amorphous phase of In-Ga-Zn-O with 1:3:2 cation stoichiometry, Ga atom (neighbours O at 1.83, 1.86 and 1.86 Å; nearest metal Ga at 3.11 Å; 1.57 Å from the defect) with the most spin in its sphere at an O vacancy (charge +1; the missing O was bonded to 2 Ga and 1 Zn; nearest metals Ga at 1.6 Å, Zn at 1.9 Å, Ga at 2.5 Å, Ga at 3.0 Å and In at 3.5 Å) by LAK on r²SCAN geometries (remark: a learned potential made the glass; it may ionize in a larger cell; this form is never the stable one in HSE06) => site-projected s spin magnetisation (PAW sphere) 0.140 electrons, p-electron spin moment of the atom within its PAW sphere 0.111 electrons, d-projected spin population within the atomic PAW sphere -0.001 electrons
amorphous InGaZnO4 with a low mass density of 5.53 g cm⁻³, O atom (neighbours Zn at 2.04 Å (which has 4 O), In at 2.17 Å (5 O), In at 2.22 Å (5 O), In at 2.30 Å (4 O); 2.48 Å from the defect) at an O vacancy (charge +1; the missing O was bonded to 3 In; nearest metals In at 2.1 Å, In at 2.3 Å, In at 2.4 Å, Ga at 3.6 Å and Zn at 3.7 Å) by LAK on r²SCAN geometries (remark: a learned potential made the glass; this form is never the stable one in HSE06) => site-projected s spin magnetisation (PAW sphere) 0.011 electrons, p-electron spin moment of the atom within its PAW sphere 0.068 electrons
amorphous-phase Ga2O3, Ga atom (neighbours O at 1.83, 1.87, 1.87 and 1.88 Å; nearest metal Ga at 2.97 Å; 4.08 Å from the defect) at an O vacancy holding one H (charge 0; as H on metal; the missing O was bonded to 3 Ga; nearest metals Ga at 2.2 Å, Ga at 2.4 Å, Ga at 2.6 Å, Ga at 3.1 Å and Ga at 3.3 Å) by r²SCAN (remark: a learned potential made the glass; this form is never the stable one in HSE06) => site-projected s spin magnetisation (PAW sphere) 0.002 electrons, p-electron spin moment of the atom within its PAW sphere 0.003 electrons, d-projected spin population within the atomic PAW sphere 0.001 electrons
amorphous Ga-Zn oxide (Ga:Zn = 5:1), Ga atom (neighbours O at 1.86, 1.92, 1.92, 2.04 and 2.13 Å; nearest metal Zn at 3.02 Å; 4.85 Å from the defect) at an O vacancy (charge +1; the missing O was bonded to 3 Ga; nearest metals Ga at 1.6 Å, Ga at 2.7 Å, Ga at 2.8 Å, Ga at 3.1 Å and Ga at 3.4 Å) by r²SCAN (remark: a learned potential made the glass; this form is never the stable one in HSE06) => site-projected s spin magnetisation (PAW sphere) 0.004 electrons, p-electron spin moment of the atom within its PAW sphere 0.002 electrons, d-projected spin population within the atomic PAW sphere 0.001 electrons
amorphous In-Ga-Zn oxide (In:Ga:Zn = 3:1:2), H atom (neighbours Zn at 1.90 Å (which has 4 O), In at 2.08 Å (5 O), In at 2.44 Å (5 O); nearest O at 2.27 and 2.30 Å) with the most spin in its sphere at interstitial H (charge 0; as H on metal; nearest metals Zn at 1.9 Å, In at 2.1 Å, In at 2.4 Å, Zn at 2.8 Å and In at 3.3 Å) by r²SCAN (remark: a learned potential made the glass; the structure isn't a minimum in HSE06; this form is never the stable one in HSE06) => site-projected s spin magnetisation (PAW sphere) 0.198 electrons
a-Ga-Zn-O (cation ratio Ga:Zn = 2:1), Ga atom (neighbours O at 1.78, 1.83, 1.88 and 1.90 Å; nearest metal Ga at 2.97 Å; 4.34 Å from the defect) at an O vacancy (charge +1; the missing O was bonded to 3 Ga; nearest metals Ga at 1.8 Å, Ga at 1.8 Å, Ga at 2.6 Å, Ga at 3.5 Å and Ga at 3.5 Å) by r²SCAN (remark: a learned potential made the glass; this form is never the stable one in HSE06) => site-projected s spin magnetisation (PAW sphere) 0.003 electrons, p-electron spin moment of the atom within its PAW sphere 0.003 electrons, d-projected spin population within the atomic PAW sphere 0.001 electrons
amorphous phase of In-Ga-Zn-O with 1:3:6 cation stoichiometry, Zn atom (neighbours O at 1.89, 1.91, 2.12 and 2.15 Å; H at 1.71 Å; nearest metal Ga at 2.85 Å; 1.71 Å from the defect) at interstitial H (charge 0; as H on metal; nearest metals Zn at 1.7 Å, Zn at 1.7 Å, Ga at 2.5 Å, Zn at 2.9 Å and In at 3.4 Å) by HSE06 on r²SCAN geometries (remark: a learned potential made the glass; the structure isn't a minimum in HSE06; this form is never the stable one in HSE06) => site-projected s spin magnetisation (PAW sphere) -0.013 electrons, p-electron spin moment of the atom within its PAW sphere 0.007 electrons, d-projected spin population within the atomic PAW sphere 0.074 electrons